Computed values

According to r2SCAN+rVV10, the etch step (*N)2(*NH)Si(OH) + HF(g) + H2O(g) → (*N)2SiF(OH)···*NH2 + H2O(g) (HF adding across the Si-N back bond (to *NH), with H2O as the proton's relay) on (0001) face of beta-Si$_{3}$N$_{4}$ carrying 6.0 NH$_{2}$ and 6.0 NH groups per square nanometer (cell area 1.50 nm²) (remark: this method missed its lab check on barriers; a better way to the gas may need less) has a maximum energy increase from any state to any later state along the reaction path, counting desorption of 1.93 eV. At the rev-vdW-DF2//r2SCAN+rVV10 level, the reaction Si2H6(g) + Cl* → SiH3* + SiH3Cl(g) (exchange with a surface group; the two bonds swap partners) at a surface Ge atom next to Ge on Cl-covered Si(001)-2×1 (2.36 nm² cell) (remark: not checked against measurements; includes a rearrangement after desorption) shows an energetic span δE, max(E$_{j}$ − E$_{i}$) with state j after state i, desorption included of 2.00 eV. According to RPBE on rescaled rev-vdW-DF2 geometries, F diffusion into the Si-terminated TaSi$_{2}$(10$\bar{1}$2) surface (1.0 F/nm², most stable site at depth ≤ 2.15 Å → most stable site at 2.15–4.3 Å depth) (remark: not checked against measurements; a host atom moved far off its site; the saddle leads to a state with a displaced host atom) has a ZPE-uncorrected overall barrier of 1.15 eV. At the HSE06-D3(BJ)//r2SCAN+rVV10 level, the reaction O-SiH(NMe2)2* + OH → O-Si(NMe2)2* + H2O (hydrogen abstraction by a radical; following O-H* + SiH(NMe2)3 → O-SiH(NMe2)2* + HNMe2; the grafted Si is bonded to one O of the surface) on α-cristobalite SiO2(101) with 4.9 single silanols per nm² (1.63 nm² cell) (remark: not checked against measurements; no saddle was found) shows an overall barrier height including desorption, max(E$_{j}$ − E$_{i}$) over all states i and later states j of 0.22 eV.